DFT results

compound, symmetry, system, method, remark, result
7-layer stack of H-MoTe2 in AbA BcB CaC AbA BcB CaC AbA stacking, -, "stacking written from the bottom layer up, anion sites capitalized", HSE06 on r2SCAN+rVV10 geometries, not checked against measurements, average electrostatic potential at the atoms of layer 2 relative to those of layer 1 (layers numbered from the bottom) -43.2 mV; average electrostatic potential at the atoms of layer 3 relative to those of layer 2 (layers numbered from the bottom) -53.0 mV; average electrostatic potential at the atoms of layer 4 relative to those of layer 3 (layers numbered from the bottom) -53.5 mV; average electrostatic potential at the atoms of layer 5 relative to those of layer 4 (layers numbered from the bottom) -53.5 mV; average electrostatic potential at the atoms of layer 6 relative to those of layer 5 (layers numbered from the bottom) -53.4 mV; average electrostatic potential at the atoms of layer 7 relative to those of layer 6 (layers numbered from the bottom) -59.1 mV
amorphous In-Ga-Zn oxide (In:Ga:Zn = 2:1:1), -, "O atom (of a hydroxyl; neighbours In at 2.24 Å (which has 6 O), In at 2.39 Å (5 O), In at 2.44 Å (6 O); H at 0.993 Å; 0.99 Å from the defect) at interstitial H (charge -1; as a hydroxyl; nearest metals In at 2.5 Å, In at 2.7 Å, Zn at 2.8 Å, Zn at 2.8 Å and In at 2.9 Å)", r2SCAN, "such values missed their lab check; a learned potential made the glass; the structure isn't a minimum in HSE06; metals trap two of the electrons, and in HSE06 such forms are almost never as stable as charge +1; includes a lasting rearrangement of the glass; the sign means little, as η is near 1", ¹⁷O quadrupolar coupling constant C_Q -5.10 MHz; η_Q 0.95
H/Si(100)-(2×1) at one H per dimer atom, -, "reaction BCl3 → BCl2* + Cl* (opening one of the surface's Si-Si bonds), surface cell area 1.18 nm², p = 10 Pa", transition-state theory on rev-vdW-DF2//r2SCAN+rVV10, this method missed its lab check on sticking probabilities; with estimated vibrations, "log10 of the net turnover frequency in s⁻¹ at 150 °C, neglecting competing reactions -18.3; log10 of the net turnover frequency in s⁻¹ at 250 °C, neglecting competing reactions -14.7; log10 of the net turnover frequency in s⁻¹ at 350 °C, neglecting competing reactions -12.4; log10 of the net turnover frequency in s⁻¹ at 450 °C, neglecting competing reactions -11.9"
antipolar orthorhombic ZrO2 (Pbca) with 6.25% of the cations replaced by Sc and 3.12% of the anions by F, -, "zero pressure, one Zr30Sc2O62F2 SQS", PBEsol, not checked against measurements, energy relative to the polar orthorhombic Pca2_1 phase -10.0 meV per formula unit
amorphous SiO2 with 4.1 OH per nm², -, "pyridine adsorbed, 1.45 nm² cell", transition-state theory on ωB97M-V//r2SCAN+rVV10, not checked against measurements; one patch of a glass that a learned potential made; the slab has a lower form, Arrhenius activation energy for molecular desorption (250 °C) 1.04 eV; log10 k_des (k_des in s⁻¹) for desorption of the intact molecule at 150 °C 4.4; log10 k_des (k_des in s⁻¹) for desorption of the intact molecule at 250 °C 6.7; log10 k_des (k_des in s⁻¹) for desorption of the intact molecule at 350 °C 8.3; log10 k_des (k_des in s⁻¹) for desorption of the intact molecule at 450 °C 9.5
substitutional Cl on the O site in amorphous Ga-Zn-O (Ga:Zn = 1:5), -, "in place of an O atom that was bonded to four Zn atoms at 1.96, 2.00, 2.02 and 2.03 Å", HSE06, a learned potential made the glass; not checked against measurements; one site in one model, "reaction energy for filling the oxygen vacancy with ½Cl2 (charge state 0 → +1, Fermi level at the CBM, negative if favorable) -2.06 eV; reaction energy for filling the oxygen vacancy with ½Cl2 (charge state +2 → +1, Fermi level at the CBM, negative if favorable) -3.27 eV"
reduced-density amorphous InGaZnO4 (ρ = 5.53 g cm⁻³), -, "O atom (bonded to 1 In, 1 Ga and 1 Zn; 2.65 Å from the defect) at interstitial H (charge -1; as a hydroxyl; nearest metals Zn at 2.4 Å, In at 2.5 Å, In at 2.5 Å, In at 2.6 Å and Ga at 2.9 Å)", r2SCAN, "such values missed their lab check; a learned potential made the glass; it may ionize in a larger cell; metals trap two of the electrons, and in HSE06 such forms are almost never as stable as charge +1", ¹⁷O quadrupolar coupling constant C_Q 4.18 MHz; η_Q 0.29
amorphous indium gallium zinc oxide with an atomic ratio of In:Ga:Zn = 5:1:6, -, "O atom (neighbours In at 2.09 Å (which has 4 O), In at 2.15 Å (5 O), In at 2.21 Å (5 O), In at 2.44 Å (6 O); 1.77 Å from the defect) at an O vacancy (charge +2; the missing O was bonded to 4 In; nearest metals In at 1.7 Å, In at 2.1 Å, In at 2.3 Å, In at 2.5 Å and Zn at 3.2 Å)", r2SCAN with a full core hole, such values missed their lab check; a learned potential made the glass; includes a lasting rearrangement of the glass, O K-edge XAS onset shift vs. the same atom in the defect-free structure -0.10 eV; O K-edge absorption centroid shift relative to the same atom without the defect -0.13 eV
hexagonal ReB2, "P6_3/mmc, No. 194", -, r2SCAN, not checked against measurements, Sharvin conductance per unit area through the (0001) plane 0.895 ×10¹⁵ S/m²; Sharvin conductance per unit area through the (10-10) plane 0.463 ×10¹⁵ S/m²; Sharvin conductance per unit area through the (11-20) plane 0.455 ×10¹⁵ S/m²; Sharvin conductance per unit area through the (10-11) plane 0.577 ×10¹⁵ S/m²; average Sharvin conductance per unit area over all plane orientations 0.678 ×10¹⁵ S/m²
unpassivated GaN(10-10) surface, -, "etch step CHF3(g) → CF2 (near the surface, with no covalent bond to it) + F (on 1 Ga) + H (on 1 N) (CHF3 breaking its C-F bond), cell area 0.99 nm²", r2SCAN+rVV10, -, "zero-point energy correction to the barrier relative to the adsorbed reactant -0.19 eV; vibrational zero-point correction to the saddle-point energy relative to the infinitely separated reactants -0.17 eV; change in zero-point energy upon adsorption, before reaction 0.02 eV; ΔE_ZPE for forming the product from the separated reactants -0.08 eV"
F⁻-induced scission of the Si-Cl bond of the halogen-etched Si model cluster Si(SiH3)3-Cl in water, -, "explicit solvation by 3 further H2O, 1 mol dm⁻³ etchant, by an associative mechanism", DLPNO-CCSD(T)/CBS//B3LYP-D4 plus ωB97M-V/SMD solvation, "this method missed its lab check; no saddle was found, so a constrained structure stands in for it; in ωB97M-V/SMD it lies below a neighboring minimum, so is no barrier from that side", G(TS1) − G(separated reactants) for Si–F formation at 25 °C 33.5 kJ mol⁻¹
zinc-blende BP, F-43m, "Sb on B's site, charge +2", r2SCAN + T-matrix, not checked against measurements, resonance frequency for phonon scattering 3.8 THz